Simulation summary

Crystal  System  Functional  R(Si-Si) in the transition-state geometry, new bond [angstrom]  TS distance between the H and Si atoms that become bonded [angstrom]  TS bond length of the Si–H bond that is cleaved [angstrom]  Lower bound on the TS imaginary frequency [cm-1]
clean silicon (001) 2×1 surface under an equibiaxial in-plane strain of −1.5%  reaction SiH2Cl2(g) → SiHCl2* + H* (dissociative adsorption) at the two atoms of one dimer (bare Si and bare Si), 2.29 nm² slab cell  r2SCAN+rVV10  2.82  1.65  1.63  80